First-principles data

- BaPd2S4 (space group P21/m), mobile electrons: r2SCAN+SOC (remark: The undoped crystal's own electrons and holes change the coefficient by 10 μV/K or more up to 10¹⁸ per cm³ at 900 K, and the second set's often at heavier doping and lower temperature too. Those values hang on the gap, and on giving electrons and holes the same relaxation time. r2SCAN usually makes a gap too narrow. HSE06 gives these bands a gap of 1.78 eV) Seebeck coefficient at 900 K (doping 1e+18 per cm³) -548 μV/K, Seebeck coefficient at 900 K (doping 1e+19 per cm³) -432 μV/K, Seebeck coefficient at 900 K (doping 1e+20 per cm³) -240 μV/K, Seebeck coefficient at 900 K (doping 1e+21 per cm³) -89 μV/K
- Ca2GeB2O7 (space group P-421m), holes in the valence band: r2SCAN+SOC (remark: The holes are so heavy that they may hop rather than move in bands, which the calculation assumes) Seebeck coefficient at 900 K (doping 1e+18 per cm³) 918 μV/K, Seebeck coefficient at 900 K (doping 1e+19 per cm³) 720 μV/K, Seebeck coefficient at 900 K (doping 1e+20 per cm³) 521 μV/K, Seebeck coefficient at 900 K (doping 1e+21 per cm³) 324 μV/K
- Ca4PNSe (space group Cmcm), holes in the valence band: r2SCAN+SOC Seebeck coefficient at 900 K (doping 1e+18 per cm³) 640 μV/K, Seebeck coefficient at 900 K (doping 1e+19 per cm³) 448 μV/K, Seebeck coefficient at 900 K (doping 1e+20 per cm³) 258 μV/K, Seebeck coefficient at 900 K (doping 1e+21 per cm³) 107 μV/K
- Sr3Sn2O7 (space group I4/mmm), holes in the valence band: HSE06+SOC Seebeck coefficient at 900 K (doping 1e+18 per cm³) 808 μV/K, Seebeck coefficient at 900 K (doping 1e+19 per cm³) 610 μV/K, Seebeck coefficient at 900 K (doping 1e+20 per cm³) 413 μV/K, Seebeck coefficient at 900 K (doping 1e+21 per cm³) 228 μV/K
- BaGa2O3S (space group Imm2), electrons: r2SCAN+SOC Seebeck coefficient at 900 K (doping 1e+18 per cm³) -508 μV/K, Seebeck coefficient at 900 K (doping 1e+19 per cm³) -312 μV/K, Seebeck coefficient at 900 K (doping 1e+20 per cm³) -137 μV/K
- OsSbTe (space group P21/c), mobile electrons: HSE06+SOC Seebeck coefficient at 900 K (doping 1e+18 per cm³) -731 μV/K, Seebeck coefficient at 900 K (doping 1e+19 per cm³) -550 μV/K, Seebeck coefficient at 900 K (doping 1e+20 per cm³) -356 μV/K, Seebeck coefficient at 900 K (doping 1e+21 per cm³) -182 μV/K
- BaCu2P2S6 (space group P-1), holes in the valence band: r2SCAN+SOC Seebeck coefficient at 900 K (doping 1e+18 per cm³) 777 μV/K, Seebeck coefficient at 900 K (doping 1e+19 per cm³) 579 μV/K, Seebeck coefficient at 900 K (doping 1e+20 per cm³) 381 μV/K, Seebeck coefficient at 900 K (doping 1e+21 per cm³) 184 μV/K
- Sr5Si3 (space group I4/mcm), mobile electrons: HSE06+SOC Seebeck coefficient at 900 K (doping 1e+18 per cm³) 1 μV/K, Seebeck coefficient at 900 K (doping 1e+19 per cm³) 0 μV/K, Seebeck coefficient at 900 K (doping 1e+20 per cm³) -13 μV/K, Seebeck coefficient at 900 K (doping 1e+21 per cm³) -61 μV/K
- Lu2WO6 (space group P2/c), electrons: r2SCAN+SOC (remark: The electrons are so heavy that they may hop rather than move in bands, which the calculation assumes) Seebeck coefficient at 900 K (doping 1e+18 per cm³) -813 μV/K, Seebeck coefficient at 900 K (doping 1e+19 per cm³) -615 μV/K, Seebeck coefficient at 900 K (doping 1e+20 per cm³) -416 μV/K, Seebeck coefficient at 900 K (doping 1e+21 per cm³) -218 μV/K
- C8H10K4O13 (space group C2), holes in the valence band: r2SCAN+SOC (remark: The holes are so heavy that they may hop rather than move in bands, which the calculation assumes) Seebeck coefficient at 900 K (doping 1e+18 per cm³) 791 μV/K, Seebeck coefficient at 900 K (doping 1e+19 per cm³) 593 μV/K, Seebeck coefficient at 900 K (doping 1e+20 per cm³) 394 μV/K, Seebeck coefficient at 900 K (doping 1e+21 per cm³) 195 μV/K
- SrAg2Se2 (space group P-3m1), mobile electrons: HSE06+SOC Seebeck coefficient at 900 K (doping 1e+18 per cm³) -402 μV/K, Seebeck coefficient at 900 K (doping 1e+19 per cm³) -213 μV/K, Seebeck coefficient at 900 K (doping 1e+20 per cm³) -76 μV/K
- Ba4P2O (space group Cmce), holes in the valence band: HSE06+SOC Seebeck coefficient at 900 K (doping 1e+18 per cm³) 749 μV/K, Seebeck coefficient at 900 K (doping 1e+19 per cm³) 552 μV/K, Seebeck coefficient at 900 K (doping 1e+20 per cm³) 355 μV/K, Seebeck coefficient at 900 K (doping 1e+21 per cm³) 168 μV/K
- Sr2Hf7O16 (space group R-3), holes in the valence band: r2SCAN+SOC Seebeck coefficient at 900 K (doping 1e+18 per cm³) 788 μV/K, Seebeck coefficient at 900 K (doping 1e+19 per cm³) 590 μV/K, Seebeck coefficient at 900 K (doping 1e+20 per cm³) 392 μV/K, Seebeck coefficient at 900 K (doping 1e+21 per cm³) 200 μV/K
- Ag2InGaTe2Se2 (space group C2), holes: HSE06+SOC Seebeck coefficient at 900 K (doping 1e+18 per cm³) 635 μV/K, Seebeck coefficient at 900 K (doping 1e+19 per cm³) 452 μV/K, Seebeck coefficient at 900 K (doping 1e+20 per cm³) 262 μV/K, Seebeck coefficient at 900 K (doping 1e+21 per cm³) 109 μV/K
- In2AlSb3 (space group I-4m2), holes in the valence band: r2SCAN+SOC (remark: The undoped crystal's own electrons and holes change the coefficient by 10 μV/K or more up to 10¹⁹ per cm³ at 900 K, and the second set's often at heavier doping and lower temperature too. Those values hang on the gap, and on giving electrons and holes the same relaxation time. r2SCAN usually makes a gap too narrow. HSE06 gives these bands a gap of 0.70 eV) Seebeck coefficient at 900 K (doping 1e+18 per cm³) 124 μV/K, Seebeck coefficient at 900 K (doping 1e+19 per cm³) 366 μV/K, Seebeck coefficient at 900 K (doping 1e+20 per cm³) 197 μV/K, Seebeck coefficient at 900 K (doping 1e+21 per cm³) 75 μV/K
- CrB-type strontium monosilicide, mobile electrons: r2SCAN+SOC (remark: The undoped crystal's own electrons and holes change the coefficient by 10 μV/K or more up to 10²¹ per cm³ at 300 K, up to 10²¹ at 600 K and up to 10²¹ at 900 K, and the second set's often at heavier doping and lower temperature too. Those values, of which some even have their sign reversed, hang on the overlap, and on giving electrons and holes the same relaxation time. r2SCAN can close a real gap) Seebeck coefficient at 900 K (doping 1e+18 per cm³) -9 μV/K, Seebeck coefficient at 900 K (doping 1e+19 per cm³) -9 μV/K, Seebeck coefficient at 900 K (doping 1e+20 per cm³) -10 μV/K, Seebeck coefficient at 900 K (doping 1e+21 per cm³) -21 μV/K
- GeP2Se6 (space group R3), holes in the valence band: r2SCAN+SOC (remark: The undoped crystal's own electrons and holes change the coefficient by 10 μV/K or more up to 10¹⁸ per cm³ at 600 K and up to 10²⁰ at 900 K, and the second set's often at heavier doping and lower temperature too. Those values, of which some even have their sign reversed, hang on the gap, and on giving electrons and holes the same relaxation time. r2SCAN usually makes a gap too narrow. HSE06 gives these bands a gap of 1.01 eV) Seebeck coefficient at 900 K (doping 1e+18 per cm³) -195 μV/K, Seebeck coefficient at 900 K (doping 1e+19 per cm³) 73 μV/K, Seebeck coefficient at 900 K (doping 1e+20 per cm³) 404 μV/K, Seebeck coefficient at 900 K (doping 1e+21 per cm³) 225 μV/K
- magnesium nitride (Mg3N2) (space group R-3c), holes in the valence band: r2SCAN+SOC Seebeck coefficient at 900 K (doping 1e+18 per cm³) 825 μV/K, Seebeck coefficient at 900 K (doping 1e+19 per cm³) 627 μV/K, Seebeck coefficient at 900 K (doping 1e+20 per cm³) 430 μV/K, Seebeck coefficient at 900 K (doping 1e+21 per cm³) 245 μV/K
- LaYCu2O2Te2 (space group P4mm), holes: HSE06+SOC Seebeck coefficient at 900 K (doping 1e+18 per cm³) 630 μV/K, Seebeck coefficient at 900 K (doping 1e+19 per cm³) 434 μV/K, Seebeck coefficient at 900 K (doping 1e+20 per cm³) 251 μV/K, Seebeck coefficient at 900 K (doping 1e+21 per cm³) 112 μV/K
- ZrGeTe4 (space group Cmc21), holes in the valence band: HSE06+SOC Seebeck coefficient at 900 K (doping 1e+18 per cm³) 118 μV/K, Seebeck coefficient at 900 K (doping 1e+19 per cm³) 357 μV/K, Seebeck coefficient at 900 K (doping 1e+20 per cm³) 211 μV/K, Seebeck coefficient at 900 K (doping 1e+21 per cm³) 82 μV/K
- ordered WSe0.5S1.5 (space group P-6m2), mobile electrons: HSE06+SOC Seebeck coefficient at 900 K (doping 1e+18 per cm³) -678 μV/K, Seebeck coefficient at 900 K (doping 1e+19 per cm³) -488 μV/K, Seebeck coefficient at 900 K (doping 1e+20 per cm³) -294 μV/K, Seebeck coefficient at 900 K (doping 1e+21 per cm³) -128 μV/K
- K4ZnAs2 (space group R-3m), holes: HSE06+SOC Seebeck coefficient at 900 K (doping 1e+18 per cm³) 786 μV/K, Seebeck coefficient at 900 K (doping 1e+19 per cm³) 616 μV/K, Seebeck coefficient at 900 K (doping 1e+20 per cm³) 418 μV/K, Seebeck coefficient at 900 K (doping 1e+21 per cm³) 215 μV/K
- MgCd3S4 (space group P-43m), electrons: HSE06+SOC Seebeck coefficient at 900 K (doping 1e+18 per cm³) -437 μV/K, Seebeck coefficient at 900 K (doping 1e+19 per cm³) -245 μV/K, Seebeck coefficient at 900 K (doping 1e+20 per cm³) -91 μV/K
- Y2Zr2O7 (space group Fd-3m), holes: HSE06+SOC Seebeck coefficient at 900 K (doping 1e+18 per cm³) 828 μV/K, Seebeck coefficient at 900 K (doping 1e+19 per cm³) 630 μV/K, Seebeck coefficient at 900 K (doping 1e+20 per cm³) 431 μV/K, Seebeck coefficient at 900 K (doping 1e+21 per cm³) 232 μV/K